DFT results

* amorphous InGaZnO_x (In/Ga/Zn molar ratio 2/2/1), Ga atom (bonded to 4 O; 4.00 Å from the defect) at interstitial H (charge -1; as H on metal; nearest metals Ga at 1.6 Å, Ga at 2.4 Å, Zn at 2.5 Å, Zn at 3.0 Å and In at 3.5 Å): LAK on r2SCAN geometries (remark: such values missed their lab check; a learned potential made the glass; usually not the lowest form at this charge; includes a lasting rearrangement of the glass) C_Q(⁷¹Ga) -13.5 MHz
* S-doped Σ5 (310)[001] symmetric tilt grain boundary in bcc Mo, interstitial, 1.27 solute atoms per nm²: r²SCAN nearest-neighbour S–Mo spacing (minimum) 2.35 Å, Bader partial charge on the S solute -1.33 e, expansion normal to the boundary relative to the clean boundary 0.12 Å
* W(110) (clean surface), MoCl5 adsorbed on a full inhibitor layer of butylphosphonic acid (bound by BuPO3H2 → PC4H10O3* + ½ H2; 5.4 per nm²), less one molecule per cell,, 1.48 nm² cell, gas at 10 Pa: transition-state theory on rev-vdW-DF2//r2SCAN+rVV10 (remark: not checked against measurements; the adsorbed precursor is ionized, so this holds only at about one per cell; the reference layer relaxed to a lower form; with estimated vibrations) log₁₀ of the equilibrium fractional surface coverage of the undissociated molecule at 400 °C, reactions excluded 0.0
* the third intermediate in the aqueous cleavage of the Si-N bond of Si(NHSiH3)2(OH)-NHSiH3 (a cluster model of silicon nitride) by water (helped by NH3), 3 further explicit waters, etchant at 1 mol/L, associative path; at this point: adduct: B3LYP-D4/C-PCM internuclear distance of the scissile Si–N bond to the leaving group 2.110 Å
* the product complex of the gas-phase ligand exchange MoI4 + AlH(CH3)2 → MoHI3 + Al(CH3)2I, triplet: PBE0-D3(BJ)//ωB97X-D3(BJ) (remark: not checked against measurements) relative enthalpy at 298 K (vs. separated reactants) -117.0 kJ mol⁻¹
* solid Zn(C11H25NPSe)2 (C11H25NPSe has SMILES CC(C)N=P([Se-])(C(C)(C)C)C(C)(C)C), molecular crystal, space group P21: rev-vdW-DF2 (remark: this method missed its lab check on differences between like compounds; this functional's sublimation energies depend on the pseudopotentials) magnitude of the static lattice energy (vibrations neglected) 152.8 kJ mol⁻¹, enthalpy of sublimation at 298 K 150.6 kJ mol⁻¹, rigid-molecule static sublimation energy (in-crystal molecular geometry) 156.0 kJ mol⁻¹, energy change on relaxing an isolated molecule from its crystal geometry -3.2 kJ mol⁻¹
* SiH3N(C(CH3)(NCH3))(CH3)(ads) on Cu(111): detailed balance with unit sticking on optB88-vdW//rev-vdW-DF2 (remark: the same calculation in rev-vdW-DF2 missed its lab check on binding energies; some starts fell apart, so it may be short-lived) log10 k_des(200 °C) in s⁻¹ 10.7, log10 k_des(300 °C) in s⁻¹ 12.2, log10 k_des(400 °C) in s⁻¹ 13.2
* loss of one H atom from adsorbed Ta(C2H5)Br4 to the surface, forming Ta(C2H4)Br4* and H*, on Al-terminated Al3Ta(110): r2SCAN+rVV10//rev-vdW-DF2 (remark: the same calculation in rev-vdW-DF2 missed its lab check; the barrier may be too low, as DFT didn't follow the whole path) forward activation barrier from the adsorbed reactant 0.77 eV
* interstitial oxygen in amorphous In2O3, at a site where it rests at charge 0 as a peroxide ion, with O bonded to In at 2.13 Å, and O bonded to In at 2.11 Å, In at 2.17 Å, Fermi level at the conduction band minimum, against ½O2: DD-PBE0 (remark: a learned potential made the glass; not checked against measurements, and a related check on crystals missed; a single hole may be bound too weakly; one site in one model; includes a lasting rearrangement of the glass) E^f (q = -1) 0.47 eV
* ZnInGaO4 [R3m, rhombohedral], hydrogen at an interstitial site, ordered model, charge +1, no free-carrier scattering, 1e20 defects/cm³, averaged over directions: HSE06 (partly with r2SCAN force constants) + T-matrix and Boltzmann transport (remark: the same calculation in r2SCAN missed its lab check on dopants that give free carriers; the defect's scattering is probably a little low; the real, disordered material conducts heat much less well; rough, as an atom is too loosely held to be harmonic) lattice thermal conductivity at 300 K with defect scattering from force-constant changes only (defect mass neglected) 19.3 W/mK
* hydroxylated α-Al2O3(0001) surface with 15.3 bridging OH groups per nm², Cl atom (in Cl2Hf; bonded to Hf; accepting an H bond from O) of the adsorbed product of the step O-H* + O-HfCl3* → (O)2HfCl2* + HCl (earlier: HfCl4 binds at O-H and loses Cl as HCl), coverage 0.73 per nm²: r2SCAN ΔSCF on r2SCAN+rVV10 geometries (remark: its lab check passed, but had no case like this; the product may have lower forms) Cl 2p3/2 core-level binding energy (CLBE, from the surface's pre-adsorption vacuum level, aligned to one measured peak) 202.76 eV
* 4H-SiC (P63mc) with a substitutional P concentration of 3.0×10²¹/cm³ (6.25% of Si lattice sites), periodic array of neutral dopants, site beside 4 C (quasi-cubic), at the undoped r2SCAN lattice, site symmetry 3m, no spin-orbit coupling: r²SCAN (remark: not checked against measurements; another form is close in energy, and other methods may prefer it) root-mean-square matrix element for electron scattering by dopants, multiplied by the cell volume, at wavevector transfer 1.18 Å⁻¹ and 0.00 eV from the band edge 17 eV Å³
* wurtzite GaN with 16.7% Ca and 16.7% Si on the cation sublattice, (0001) film at +2% biaxial strain, one quasi-random Ga32Ca8Si8N48 cell, single domain: r2SCAN+rVV10 (remark: not checked against measurements) stiffness tensor element c11 248 GPa, stiffness tensor element c12 99 GPa, stiffness tensor element c13 94 GPa, stiffness tensor element c33 265 GPa, stiffness tensor element c44 82 GPa
* CF2 adsorbed on Ru(0001), with a full layer of H in fcc hollows, coverage 0.99 per nm², intact: rev-vdW-DF2 (remark: at best metastable, as a reacted form is lower in r2SCAN+rVV10; a bond of the surface opens) shortest C(adsorbate)-Ru(surface) bond length 2.06 Å
* [MoCl2(OH)3(H2O)]- in aqueous media, distorted octahedral, triplet: ωB97M-V/SMD//B3LYP-D4 with no outer waters minimum molybdenum–chlorine Wiberg bond index 0.50, highest Wiberg bond index (WBI) between Mo and Cl 0.53, lowest Mo–OH Wiberg bond index 0.73, highest WBI among the Mo–OH bonds 0.85, Mo–O(water) Wiberg bond order 0.21
* aqueous [In(HPO4)(H2O)5]⁺ ion, octahedral, singlet, ligand bound by 1 phosphoryl O, protonated at phosphoryl O; ligand, in any protonation state: phosphate: B3LYP-D4/C-PCM with no outer waters largest harmonic wavenumber 3796 1/cm
* gas-phase reaction Sr(OEt)2 → Sr(OEt) + OEt: a collision-limit estimate on ωB97M(2)//PBE0-D3(BJ) (remark: not checked against measurements) common logarithm of an upper bound on the high-pressure-limit rate constant in s⁻¹ at 200 °C -22.9, common logarithm of an upper bound on the high-pressure-limit rate constant in s⁻¹ at 300 °C -15.7, common logarithm of an upper bound on the high-pressure-limit rate constant in s⁻¹ at 400 °C -10.6
* the reaction Co(iPr-amd)* → Co* + iPr-amd* on Al/Co-terminated CoAl(110), iPr-amd: N,N'-diisopropylacetamidinate: RPBE//rev-vdW-DF2 (remark: the program warned about an electronic state) forward activation barrier from the adsorbed reactant 0.42 eV
* AlN(10-10) (clean surface), surface Al atom (bonded to 3 N, and to F of the adsorbate; 0.1 Å above the adsorbate-free surface's top heavy atom; Al-N 1.84 to 1.92 Å, Al-adsorbate F 1.68 Å) beside reacted SF6 (split into F3S (on N) and 3 × F (on Al)), coverage 1.08 per nm²: HSE06 ΔSCF on r2SCAN+rVV10 geometries (remark: its lab check passed, but had no case like this; its calibration, in a metal, may not carry over; other products may be lower) Al 2p3/2 core-level binding energy (CLBE, from the surface's pre-adsorption vacuum level, aligned to one measured peak) 77.41 eV
* GaEt3 adsorbed on α-cristobalite SiO2(101) with 2.4 OSiMe3 and 2.4 OH per nm², coverage 0.61 per nm², intact: r2SCAN+rVV10 (remark: distant slab atoms move, so it may depend on the cell's size; one of several forms of this termination) E_def(surface) 0.09 eV, deformation energy of the adsorbate 0.09 eV, E_int between the deformed adsorbate and surface -0.85 eV, dispersion component of the adsorption energy from the nonlocal correlation functional -0.56 eV
* gas-phase W(CO)(PH3)⁺ production via e⁻ + W(CO)2(PH3) → W(CO)(PH3)⁺ + CO + 2e⁻: CCSD(T)//ωB97X-D3(BJ) (remark: not checked against measurements; a large triples correction) reaction threshold energy from thermochemistry at 0 K 8.98 eV
* NiAl (CsCl-type) Σ9[1-10](221) STGB with Al on Ni sites, 1.35 solute atoms per nm²: r2SCAN + Landauer transport (remark: this method missed its lab check on pure metals' clean boundaries; a lower structure may exist; may not be converged) added area-specific resistance vs. the undoped boundary -0.040 fΩ m², RA product 1.08 fΩ m², mean probability of electron backscattering at the interface 53.3 %, Landauer G/A 0.4952 ×10¹⁵ S/m²
* gas-phase association complex of HfI4 and Si(NH2)(OSiH3)3 preceding formation of Hf(NHSi(OSiH3)3)I3 with loss of HI, singlet; second reactant: a molecular model of an amino group on oxide; surface modeled: silicon oxynitride: ωB97X-D3(BJ) d(Hf–I) for the bond broken by the reaction 2.76 Å, Mayer bond order for the hafnium–iodine bond that undergoes cleavage in the reaction 1.05, d(H–N) for the bond broken by the reaction 1.01 Å, Mayer bond order for the hydrogen–nitrogen bond that undergoes cleavage in the reaction 0.89, r_Hf–N (bond formed during the reaction) 2.38 Å, MBO(Hf–N) for the bond formed during the reaction 0.48
* anatase (TiO2), copper-for-titanium substitution: DD-RSH-CAM (remark: this charge state isn't settled) nearest-neighbor Cu-O distance (charge state +3) 1.86 Å, off-centre displacement of the Cu atom at charge +3 0.69 Å, nearest-neighbor Cu-O distance (charge state +2) 1.93 Å, off-centre displacement of the Cu atom at charge +2 0.60 Å, nearest-neighbor Cu-O distance (charge state +1) 1.91 Å, off-centre displacement of the Cu atom at charge +1 0.58 Å
* gas-phase reaction AsCl3 + NH3 → AsCl2(NH2) + HCl: CCSD(T)//PBE0-D3(BJ) (remark: not checked against measurements; the barrier from the reactants' complex may be much higher) enthalpy of activation at 298 K (one step, relative to separated reactants) 33.5 kJ mol⁻¹
* gas-phase dissociation PH2(OEt) → PH2 + OEt: r2SCAN-D4//ωB97X-D3(BJ) (remark: not checked against measurements; a structure keeps a stray imaginary mode) 0 K bond dissociation energy 3.05 eV
* Ge, silver on a lattice site, net spin 1 μB at charge -2 and 0 μB at charge -3: HISS mass-weighted displacement ΔQ between charge states -2 and -3 2.47 amu^½ Å, largest atom displacement on changing charge state, -2/-3 0.09 Å
* amorphous InGaZnO_x (In/Ga/Zn molar ratio 4/2/3), O atom (bonded to 2 In and 1 Ga at 1.87 to 2.22 Å), defect-free, quenched sample 1: r²SCAN (remark: such values missed their lab check; a learned potential made the glass) ¹⁷O quadrupole coupling C_Q (eQV_zz/h) 2.15 MHz, ηQ 0.84
* (0001) face of beta-Si3N4 carrying 6.0 NH2 sites and 6.0 NH sites per nm², band of the wag of NH2 bonded to Hf and Si (the higher in wavenumber of 2 such; one mode per cell) at the reacting site after the step N-H* + Hf(OMe)4 → N-Hf(OMe)3* + MeOH, 1.5 nm² cell: rev-vdW-DF2 (remark: not checked against measurements; the product may have lower forms) surface-normal component of the infrared intensity per cell 41 km/mol
* wurtzite GaN [P63mc], O on N's site next to a vacancy of Ga, in its lowest form at each charge: r²SCAN (remark: not checked against measurements) lowest eigenvalue of the elastic dipole tensor in charge state -1, with the Fermi level at the VBM (positive for lattice expansion) -1.6 eV, elastic dipole tensor, middle principal component, q = -1, EF at VBM, positive if the defect expands the lattice 2.5 eV, highest principal component of the elastic dipole tensor, P_max (charge state -1, Fermi level at the valence band maximum, positive for expansion of the host) 3.6 eV
* amorphous HfO2 with 6.7 OH per nm², reaction O-[C4H12NSi]* + HfCp2Me2 → O-Hf(C5H5)2Me* + [C4H12NSi]Me (HfCp2Me2 = bis(cyclopentadienyl)dimethylhafnium) at a full inhibitor layer of bis(dimethylamino)dimethylsilane (bound by SiMe2(NMe2)2 + H* → SiC4H12N* + C2H7N; 1.7 per nm²), less one molecule per cell,, 1.19 nm² cell: r2SCAN+rVV10 (remark: not checked against measurements; an unconfirmed saddle; one patch of a glass that a learned potential made; other bonds change too) apparent barrier (transition state vs. separated reactants) 1.56 eV, activation barrier relative to the adsorbed state 2.73 eV
* gaseous MoH(CO), name: carbonylhydridomolybdenum: r2SCAN-D4//ωB97X-D3(BJ) (remark: not checked against measurements; a ground state's spin is unsure) AEA 1.14 eV, E(neutral) − E(anion) at the anion's equilibrium geometry 1.42 eV